DFT results

ITZO glass (Sn:Zn:In = 38:37:25) / r²SCAN (remark: a learned potential made the glass) / static dielectric constant: 14.924
germanium-tellurium-selenium glass (15 at.% Ge, 50 at.% Te and 35 at.% Se) / r2SCAN+rVV10 (remark: a learned potential made the glass) / static dielectric constant: 16.9
amorphous In78Sn12W10 oxide / r²SCAN (remark: a learned potential made the glass) / static dielectric constant: 17.977
In-Sn-Ge-O glass (cation ratio In:Sn:Ge = 53:38:9) / r²SCAN (remark: a learned potential made the glass) / static dielectric constant: 14.242
Si-Ca-Al-O glass (cation ratio Si:Ca:Al = 67:19:14) / r²SCAN (remark: a learned potential made the glass) / static dielectric constant: 6.240
Ta-W-O glass (cation ratio Ta:W = 61:39) / r²SCAN (remark: a learned potential made the glass) / static dielectric constant: 17.277
amorphous Zr63Zn37 oxide / r²SCAN (remark: a learned potential made the glass) / static dielectric constant: 20.437
germanium-arsenic-tellurium-selenium glass (42 at.% Ge, 7 at.% As, 29 at.% Te and 22 at.% Se) / r²SCAN (remark: a learned potential made the glass) / static dielectric constant: 21.744
Si37Al1.9O29.3N31.7 glass / r²SCAN (remark: a learned potential made the glass) / static dielectric constant: 6.131
amorphous Si40B36Ba24 oxide / r²SCAN (remark: a learned potential made the glass) / static dielectric constant: 7.078
germanium-antimony-tellurium-sulfur glass (24 at.% Ge, 36 at.% Sb, 26 at.% Te and 14 at.% S) / r²SCAN (remark: a learned potential made the glass) / static dielectric constant: 27.993
SiC0.491N0.263 glass (2.334 g/cc) / r²SCAN (remark: a learned potential made the glass) / static dielectric constant: 13.308
Ca/Si-doped Al2O3 glass (13 cation % Ca and 11 cation % Si) / r²SCAN (remark: a learned potential made the glass) / static dielectric constant: 8.438
Ga-Ta-O glass (cation ratio Ga:Ta = 50:50) / r²SCAN (remark: a learned potential made the glass) / static dielectric constant: 13.668
amorphous Hf84Sr16 oxide / r²SCAN (remark: a learned potential made the glass) / static dielectric constant: 18.828
germanium-arsenic-selenium glass (30 at.% Ge, 5 at.% As and 65 at.% Se) / r²SCAN (remark: a learned potential made the glass) / static dielectric constant: 9.106
antimony-sulfur glass (44 at.% Sb and 56 at.% S) / r²SCAN (remark: a learned potential made the glass) / static dielectric constant: 20.392
In-Sn-Si-O glass (cation ratio In:Sn:Si = 65:25:10) / r²SCAN (remark: a learned potential made the glass) / static dielectric constant: 14.269
Sn-doped Ga2O3 glass (20 cation % Sn) / r²SCAN (remark: a learned potential made the glass) / static dielectric constant: 12.537
amorphous Sn64Ga27Mg9 oxide / r²SCAN (remark: a learned potential made the glass) / static dielectric constant: 13.278
germanium-arsenic-tellurium glass (27 at.% Ge, 29 at.% As and 44 at.% Te) / r²SCAN (remark: a learned potential made the glass) / static dielectric constant: 22.204
La-Si-O glass (cation ratio La:Si = 62:38) / r²SCAN (remark: a learned potential made the glass) / static dielectric constant: 16.844
Nb-doped ZrO2 glass (7 cation % Nb) / r²SCAN (remark: a learned potential made the glass) / static dielectric constant: 24.961
Nb-Ge-Zr-O glass (cation ratio Nb:Ge:Zr = 72:14:14) / r²SCAN (remark: a learned potential made the glass) / static dielectric constant: 21.239